DD-r2SCAN gives a N–Ti defect pair (N_i–Ti_Hf) in monoclinic HfO2 (net spin 0 μB at charge -1 and 1 μB at charge -2, in a metastable form at charge -2) (remark: one charge is never the lowest (negative U); such values missed their lab check) a relaxation energy (charge -1, from the geometry of charge -2) of 1.14 eV and a relaxation energy (charge -2, from the geometry of charge -1) of 1.07 eV.
r2SCAN+rVV10 gives AA-stacked bilayer 1T-CdCl2 (sites lettered from the bottom, anions in capitals) an interlayer spacing between the facing atomic planes of 2.980 Å, an interlayer shear mode of rigid layers of 16.4 cm-1 and an interlayer breathing mode of rigid layers of 31.4 cm-1.
LAK on r2SCAN geometries predicts that an O atom (bonded to 1 Ga and 2 Zn at 1.82 to 2.10 Å) in amorphous Ga-Zn-O with Ga:Zn = 1:2 (defect-free, quenched sample 3) (remark: such values missed their lab check; a learned potential made the glass) has a quadrupole coupling C_Q of ¹⁷O of -4.58 MHz.
r2SCAN+rVV10//rev-vdW-DF2 gives the reaction Ni(acac)* → Ni* + acac* on Ni/Si-terminated NiSi(010) (axes b < a < c) (acac: acetylacetonate) (remark: the same calculation in rev-vdW-DF2 missed its lab check; the surface itself rearranges; no saddle was found on the path) an energy of the proposed path's top above the adsorbed reactant of 0.69 eV.
PBEsol on r2SCAN+rVV10 geometries gives a shorted capacitor of polar (Pca21) Hf0.5Zr0.5O2 (111) between Ru(0001) electrodes (6 cation planes thick, ordered alloy, hcp Ru strained to fit the film, abrupt single-domain model, polarization counted from cubic fluorite, with Pt in place of the metal of the electrode's first plane at its top interface) (remark: not checked against measurements) a difference between the polarities in the two interfaces' mean electron barrier (polarized up minus down) of -0.21 eV and an energy difference between the polarities (polarized up minus down) of -0.43 J/m².
LAK on r2SCAN geometries predicts that a Ga atom (bonded to 5 O; to 6 O without the defect; 2.13 Å from the defect) at an O vacancy (charge 0; the missing O was bonded to 2 In and 1 Ga; nearest metals In at 1.9 Å, In at 2.1 Å, Ga at 2.1 Å, In at 3.4 Å and In at 3.5 Å) in amorphous In-Ga-O with In:Ga = 3:1 (remark: such values missed their lab check; a learned potential made the glass; it may ionize in a larger cell) has a quadrupole coupling C_Q of ⁷¹Ga of -22.2 MHz.
DD-r2SCAN gives a Si antisite on the Hf site in zircon-type HfSiO4 (net spin 1 μB at charge +1 and 0 μB at charge 0) (remark: the same atoms are lower as another defect; such values missed their lab check) a relaxation energy (charge +1, from the geometry of charge 0) of 1.11 eV, a Huang Rhys factor (charge +1, from the geometry of charge 0) of 28, an effective phonon energy (charge +1, along the +1/0 configuration coordinate) of 32 meV, a relaxation energy (charge 0, from the geometry of charge +1) of 1.47 eV, a Huang Rhys factor (charge 0, from the geometry of charge +1) of 34 and an effective phonon energy (charge 0, along the +1/0 configuration coordinate) of 38 meV.
DFT-HSE06 predicts that a S–Li defect pair (S_N–Li_Al) in wurtzite AlN (P63mc) (charge 0, spin 1/2, about Cs symmetry, nucleus: N with 4 Al at 1.89 to 1.90 Å, 2.88 Å from the atom with the most spin) has an isotropic ¹⁴N hyperfine coupling a of 2.54 MHz, an axial ¹⁴N hyperfine coupling b (A∥ = a + 2b) of 2.09 MHz, a quadrupole coupling eQVzz/h of ¹⁴N of 0.10 MHz, a field-gradient asymmetry η of 0.49, a net spin on the atom (in its Voronoi cell) of 0.035 electrons and a net s spin on the atom (in its PAW sphere) of 0.001 electrons.
r2SCAN+rVV10 predicts that the etch step *InCl2 + Cl2(g) → *InCl2-Cl + Cl (on 1 As and 1 In), where Cl is shared with In (Cl2 splitting its Cl-Cl bond; once the site has reacted with 2 Cl2) on bare In0.5Ga0.5As(110) (1.46 nm² cell) (remark: not checked against measurements; a surface atom is also pulled from its site; the alloy is an ordered stand-in; the reacting atom has left the lattice) has a reaction energy (from the separated reactants to the product) of -1.98 eV.
r2SCAN+rVV10 predicts that the band of the Si-O stretch of OH bonded to Si (mixed with the motion of the slab's own bonds; the higher in wavenumber of 2 such; 2 modes per cell) at the reacting site after the step O-SiMe3* + HfCl4 → O-HfCl3* + SiMe3Cl (earlier: SiMe3(NMe2) binds at O-H and loses NMe2 as HNMe2) on (101)-oriented alpha-cristobalite SiO2 with 4.9 Q3 Si-OH surface sites per nm² (1.6 nm² cell) (remark: not checked against measurements; the product may have lower forms) has an infrared intensity (per cell, field normal to the surface) of 17 km/mol.
BEEF-vdW on rev-vdW-DF2 geometries gives an ordered monolayer of the silanetriol C10H7F17O3Si (O-H* + R-Si(OH)3 → O-Si(OH)2R* + H2O, R = 1H,1H,2H,2H-perfluorodecyl) on Si(111), with one OH on each top Si atom (2.23 molecules per nm², 2 per cell) (remark: this kind of calculation missed its lab check; such changes were mostly too negative; the silanes aren't cross-linked) a change in work function on coating (the step in the vacuum level, with no band bending) of 0.53 eV.
DFT-r2SCAN predicts that a Ga atom (neighbours O at 1.93, 1.93, 1.95, 1.97 and 2.25 Å; H at 1.89 Å; nearest metal Ga at 2.97 Å; 1.89 Å from the defect) at interstitial H (charge -1; as H on metal; nearest metals Ga at 1.9 Å, In at 1.9 Å, Ga at 3.0 Å, Ga at 3.2 Å and Ga at 3.5 Å) in amorphous In-Ga-O with In:Ga = 1:5 (remark: not checked against measurements; a learned potential made the glass; usually not the lowest form at this charge; without the cell's charged background, about 0.2 eV higher per unit of positive charge; with the core hole its sign may differ) has an initial-state Ga 1s binding-energy shift (relative to its element's mean in the defect-free film) of 0.27 eV and an initial-state Ga 1s binding-energy shift (relative to the same atom without the defect) of 0.33 eV.
RPBE//rev-vdW-DF2 gives HCOOH adsorbed on the Mo(321) surface precovered with 3.6 × 10^14 N(CH3)2/cm² (1.11 nm² cell) (remark: the same calculation in rev-vdW-DF2 missed its lab check on clean surfaces) an adsorption energy (negative if bound) of -0.11 eV and a change in adsorption energy from the clean surface (positive if weaker) of 0.95 eV.
HISS predicts that Ge on Ga's site with added H near the interface of SiO2 on the polar faces of GaN (3.2 Å into the GaN from interface 1, the Ga face, (0001), of GaN against SiO2) (remark: one site in one model; the same calculation in HSE06 missed its lab check) has a transition level above valence band of GaN (+2/+1) of 2.88 eV and a transition level above valence band of GaN (+1/0) of 3.82 eV.
HSE06 on r2SCAN geometries predicts that an In atom (bonded to 6 O; 3.48 Å from the defect) at interstitial H (charge +1; as a hydroxyl; nearest metals Zn at 2.5 Å, In at 2.5 Å, In at 2.8 Å, In at 2.9 Å and Ga at 2.9 Å) in non-crystalline In–Ga–Zn oxide with [In]:[Ga]:[Zn] = 3:1:2 (remark: such values missed their lab check, which had only other elements; a learned potential made the glass) has a quadrupole coupling C_Q of ¹¹⁵In of 103 MHz.
r2SCAN+rVV10 predicts that CH4 on GaAs(100)-(2×2) terminated by As-S dimers (coverage 0.78 per nm², intact) has a net Bader charge on the adsorbate of -0.01 e and a vacuum level shift on adsorption of -0.09 eV.
r2SCAN+rVV10//rev-vdW-DF2 predicts that the elementary step CH2CCH* + * → CH2C* + CH* on Al-terminated Ni2Al3(10-11) (remark: not checked against measurements) has a reaction energy (each species adsorbed separately) of -0.97 eV.
DFT-HSE06 predicts that a F–F defect pair (F_O–F_O) in bixbyite Y2O3 (charge +1, spin 1/2, about C1 symmetry, nucleus: F with 4 Y at 2.28 to 2.49 Å, part of the defect, 2.32 Å from the atom with the most spin) (remark: this charge is never the stable one; in a test radical the isotropic part was over 25% off the all-electron value) has a principal ¹⁹F hyperfine value (smallest in size) of 195 MHz, a principal ¹⁹F hyperfine value (middle in size) of 198 MHz, a principal ¹⁹F hyperfine value (largest in size) of 279 MHz and a core-polarization part of the isotropic ¹⁹F hyperfine coupling of -14.2 MHz.
rev-vdW-DF2 predicts that C2H5 coadsorbed with acac on Ru(0001) (acac preadsorbed at 2.5 nm⁻²) (1.59 nm² cell, acac: acetylacetonate) (remark: this method missed its lab check on clean surfaces) has a formation energy (against CH4(g) and H2(g)) of 1.13 eV.
LAK with a full core hole on r2SCAN geometries predicts that an O atom (neighbours In at 2.08 Å (which has 5 O), In at 2.11 Å (5 O), In at 2.27 Å (6 O), In at 2.27 Å (5 O)) in amorphous In-Zn-O with In:Zn = 5:1 (defect-free, quenched sample 2, 1 eV broadening, energy scale calibrated to ZnO's measured peak) (remark: not checked against measurements; a learned potential made the glass) has a peak cross-section of the O K-edge absorption (1st of 3 peaks) of 1.16 Mb, a peak cross-section of the O K-edge absorption (2nd of 3 peaks) of 0.79 Mb and a peak cross-section of the O K-edge absorption (3rd of 3 peaks) of 0.64 Mb.
DFT-r2SCAN gives diffusion of N along the fcc Rh Σ5 (310)[001] symmetric tilt GB (remark: this method missed its lab check) an energy of the substitutional N above the most stable state of N there of 1.49 eV.
DD-r2SCAN predicts that Si on In's site next to interstitial H in zinc-blende InP (F-43m) (in its lowest form at each charge) (remark: the pair may not be bound) has a relaxation volume (charge +2, Fermi level at the valence band top) of 0.2 Å³, a relaxation volume (charge +2, Fermi level at the conduction band bottom) of 28.3 Å³, a slope of the formation energy with tensile biaxial strain in the (001) plane (charge +2, Fermi level at the valence band top, minimum over orientations) of -28 meV/%, a slope of the formation energy with tensile biaxial strain in the (001) plane (charge +2, Fermi level at the valence band top, maximum over orientations) of 13 meV/%, a slope of the formation energy with tensile strain under uniaxial stress along [110] (charge +2, Fermi level at the valence band top, minimum over orientations) of -38 meV/% and a slope of the formation energy with tensile strain under uniaxial stress along [110] (charge +2, Fermi level at the valence band top, maximum over orientations) of 10 meV/%.
r2SCAN-D4//ωB97X-D3(BJ) gives gaseous Hf(SiCl3)(NMe2)3 (name: tris(dimethylamido)(trichlorosilyl)hafnium) (remark: not checked against measurements) a vertical ionization energy of 7.60 eV, an adiabatic ionization energy (the cation is rearranged) of 7.14 eV, an adiabatic electron affinity of 0.54 eV and an anion vertical detachment energy of 1.27 eV.
ωB97M-V//ωB97X-D3(BJ) gives the gas-phase ion-pair formation e⁻ + Sn(hmds)(OH) → Sn(OH)⁺ + hmds⁻ + e⁻ (hmds: bis(trimethylsilyl)amido) (remark: not checked against measurements) a thermochemical threshold energy at 0 K of 7.60 eV.